{"compound": "TaB2", "space_group": "P6/mmm", "system": "interstitial Cl, under 1 bar of Cl2, if no compound forms", "method": "r²SCAN+rVV10 on rescaled r²SCAN geometries", "remark": "not checked against measurements; the real crystal is probably full of vacancies, unlike this ideal one; the small cell strains the interstitial, raising its energy", "log10 of the equilibrium concentration of dissolved Cl in atoms per host atom at 100 °C": -154.9, "log10 of the equilibrium concentration of dissolved Cl in atoms per host atom at 400 °C": -88.1, "log10 of the equilibrium concentration of dissolved Cl in atoms per host atom at 800 °C": -57.2}
{"compound": "W2C", "space_group": "P-31m", "system": "Cl_{i}, in equilibrium with Cl2 at 1 bar, compound phases excluded", "method": "r2SCAN", "remark": "not checked against measurements", "log10 of the equilibrium concentration of dissolved Cl in atoms per host atom at 100 °C": -77.3, "log10 of the equilibrium concentration of dissolved Cl in atoms per host atom at 400 °C": -45.3, "log10 of the equilibrium concentration of dissolved Cl in atoms per host atom at 800 °C": -30.4}
{"compound": "Mo2C", "space_group": "Pbcn", "system": "Cl_{i}, in equilibrium with Cl2 at 1 bar, compound phases excluded", "method": "r²SCAN+rVV10 on rescaled r²SCAN geometries", "remark": "not checked against measurements; the lowest interstitial has a host atom off its site, which may take a high barrier to reach; in the undisturbed crystal it would dissolve less, bind to vacancies more strongly and perhaps move faster", "log10 of the equilibrium concentration of dissolved Cl in atoms per host atom at 100 °C": -69.4, "log10 of the equilibrium concentration of dissolved Cl in atoms per host atom at 400 °C": -40.7, "log10 of the equilibrium concentration of dissolved Cl in atoms per host atom at 800 °C": -27.4}
{"compound": "WSi2", "space_group": "I4/mmm", "system": "Cl_{i}, in equilibrium with Cl2 at 1 bar, compound phases excluded", "method": "r2SCAN", "remark": "not checked against measurements", "log10 of the equilibrium concentration of dissolved Cl in atoms per host atom at 100 °C": -125.4, "log10 of the equilibrium concentration of dissolved Cl in atoms per host atom at 400 °C": -71.7, "log10 of the equilibrium concentration of dissolved Cl in atoms per host atom at 800 °C": -46.7}
{"compound": "Nb", "space_group": "Im-3m", "system": "Cl_{i}, in equilibrium with Cl2 at 1 bar, compound phases excluded", "method": "r2SCAN", "remark": "not checked against measurements", "log10 of the equilibrium concentration of dissolved Cl in atoms per host atom at 100 °C": -13.8, "log10 of the equilibrium concentration of dissolved Cl in atoms per host atom at 400 °C": -9.6, "log10 of the equilibrium concentration of dissolved Cl in atoms per host atom at 800 °C": -7.6}